Calculated properties

ScP2S6 in R3 / r2SCAN+rVV10 / rms displacement along one axis at 0 K (Sc) 0.052 Å / rms displacement along one axis at 0 K (P) 0.051 Å / rms displacement along one axis at 0 K (S) 0.059 Å
monoclinic Gd2Ge2O7 in C2/m, monoclinic / r2SCAN + spin-orbit coupling / orbital moments (spins along [−0.08 0 1], Gd) 0.016 μB / orbital moments (spins along b, Gd) 0.015 μB